According to PBEsol, Ag2CuIn in P4/mmm has a bulk modulus of 112 GPa.
According to PBEsol, PdZnSb2 in P-3m1 has a bulk modulus of 86 GPa.
According to PET-OMAD-S (machine-learned potential), Zn2SeTe in Pmn21 has a bulk modulus of 54 GPa.
At the PET-OMAD-S (machine-learned potential) level, K3La2YTe6 in C2/m shows a bulk modulus of 25 GPa.
According to HSE06, Sr2LaNbO6 in C2/m has a bulk modulus of 133 GPa.
According to HSE06, PtPd2Cu in Cmmm has a bulk modulus of 192 GPa.
According to PET-MAD-S 1.6 (machine-learned potential), ZnCu6Si in P-6m2 has a bulk modulus of 137 GPa.
At the PET-MAD-S 1.6 (machine-learned potential) level, Na5F4Br in I4/m shows a bulk modulus of 38 GPa.
According to PET-MAD-S 1.6 (machine-learned potential), Cs2KLa3Te3Se3 in P1 has a bulk modulus of 29 GPa.
At the PBEsol level, ScAu5 in F-43m shows a bulk modulus of 150 GPa.
According to PBEsol, MgScCo3Ni in R3m has a bulk modulus of 147 GPa.
According to PBEsol, Rb2CdFCl3 in Immm has a bulk modulus of 26 GPa.
At the optB88-vdW level, Ba3CaTe4 in Cmmm shows a bulk modulus of 32 GPa.
At the HSE06 level, Sc4Hf2AlInC2 in I4/mmm shows a bulk modulus of 123 GPa.
At the PET-OMAD-S (machine-learned potential) level, ScAlRu2 in Fm-3m shows a bulk modulus of 167 GPa.
At the PBEsol level, Mg2Zn2S3Te in R3m shows a bulk modulus of 57 GPa.